Calculated properties

We ran HSE06 ΔSCF on r2SCAN+rVV10 geometries on a surface Y atom (bonded to 5 O, and to O of the adsorbate; 1.0 Å below the adsorbate-free surface's top heavy atom; one of 3 alike) beside reacted acetic acid (split into C2H3O2 (on Y) and H (on O)) on adsorbate-free Y2O3(111) in the bixbyite structure (θ = 0.52 nm⁻²) (remark: its lab check passed, but had no case like this; its calibration, in a metal, may not carry over; other products may be lower; less sure for a transition metal in a compound) and found that its Y 3d5/2 binding energy (referenced to the vacuum level of the adsorbate-free surface, calibrated to one measured line) is 161.15 eV.